Computed values

According to DD-r²SCAN, a H–vacancy defect pair (H_{i}–V_{Si}) in zinc-blende SiGe (ordered alloy, total magnetic moment 0 μB for q = +1 and 1 μB for q = 0) (remark: such values missed their lab check) has a lattice relaxation energy in charge state +1, starting from the relaxed structure of charge state 0 of 0.10 eV, a Huang–Rhys factor for lattice relaxation after the charge-state change 0 → +1, evaluated in charge state +1 of 11, a ħω_eff, charge state q = +1, along the +1/0 configuration coordinate of 9 meV, a lattice relaxation energy in charge state 0, starting from the relaxed structure of charge state +1 of 0.06 eV, a Huang–Rhys factor for lattice relaxation after the charge-state change +1 → 0, evaluated in charge state 0 of 6.5 and a ħω_eff, charge state q = 0, along the +1/0 configuration coordinate of 9 meV. At the r2SCAN level, an In dopant on a Hf site in orthorhombic hafnium oxide (HfO2) (Pca21, #29) (total magnetic moment 1 μB for q = 0 and 0 μB for q = -1) (remark: the same atoms are lower as another defect; from an extrapolated curve; such values missed their lab check) shows a lattice relaxation energy in charge state 0, starting from the relaxed structure of charge state -1 of 0.72 eV and a Huang–Rhys factor for lattice relaxation after the charge-state change -1 → 0, evaluated in charge state 0 of 26. At the ωB97M-V//ωB97X-D3(BJ) level, the gas-phase dissociation Sc(iPr)Cl2⁻ (rearranged) → Sc(iPr)Cl + Cl⁻ (remark: not checked against measurements) shows a dissociation energy (T = 0 K) of 2.96 eV. According to r2SCAN, interstitial P in trigonal Ni2Al3 (P-3m1, #164) (kick-out configuration with P on the Al site, in equilibrium with 1 bar P2, provided no compound precipitates) (remark: not checked against measurements) has a log10 of the phosphorus solubility (atoms per host atom) at 100 °C of -4.3, a log10 of the phosphorus solubility (atoms per host atom) at 400 °C of -4.4 and a log10 of the phosphorus solubility (atoms per host atom) at 800 °C of -4.3. At the HSE06 level, a germanium vacancy close to the Ge(001)/SiO2 interface (3.4 Å on the Ge side of interface 1, site bonded to 4 Ge atoms) (remark: one site in one model; one charge is only metastable; not converged with the cell's size; this method missed its lab check) shows an E − Ev of Ge for the vertical -3 → -4 transition of 1.21 eV, a Franck-Condon shift in the final state of the -3 → -4 charge transition of 0.15 eV, an E − Ev of Ge for the vertical -4 → -3 transition of 1.00 eV, a Franck-Condon shift in the final state of the -4 → -3 charge transition of 0.06 eV and a ΔQ = (Σ mi ΔR_i²)^½ between charge states -3 and -4 of 2.4 amu^½ Å. At the HSE06 level, an Os dopant on a Zn site in zinc oxide (ZnO) (most favourable atomic arrangement for each defect charge) (remark: not checked against measurements) shows a variation in defect formation energy with Fermi level at the top of the valence band, charge state +2, isotropic volume change of -1.5% of 154 meV, a variation in defect formation energy with Fermi level at the top of the valence band, charge state +2, isotropic volume change of +1.5% of -154 meV, a change in defect formation energy at -2% biaxial strain in the (001) plane for charge state +2, with the Fermi level at the VBM of 334 meV, a change in defect formation energy at +2% biaxial strain in the (001) plane for charge state +2, with the Fermi level at the VBM of -351 meV, an E_form(ε = -1%) − E_form(ε = 0), uniaxial σ ∥ [100], q = +2, EF = EV, lowest-energy orientation of 81 meV and an E_form(ε = +1%) − E_form(ε = 0), uniaxial σ ∥ [100], q = +2, EF = EV, lowest-energy orientation of -16 meV. According to r²SCAN+rVV10, O3 adsorbed on bare Cu(110) (coverage 0.93 per nm², intact) (remark: this method missed its lab check; at best metastable, as a reacted form is lower in r2SCAN+rVV10) has a binding energy to the surface (negative if bound) of -3.79 eV. According to r²SCAN+rVV10, a Cu atom (in C5H12CuNO; bonded to O and N, and to 2 O of the surface) of the adsorbed product of the step O-H* + Cu(dmap)2 → O-Cu(dmap)* + Hdmap (dmap = 1-dimethylamino-2-propoxo) on α-cristobalite SiO2(101) with 4.9 single silanols per nm² (coverage 0.61 per nm²) (remark: the product may have lower forms) has a r(Cu-O) of 1.87 Å, a r(Cu-N) of 2.04 Å, a smallest r(Cu–O) to a substrate atom of 1.84 Å, a distance from Cu to the farthest surface O atom bonded to it of 2.24 Å and a perpendicular height above the outermost heavy atom of the adsorbate-free substrate of 0.5 Å.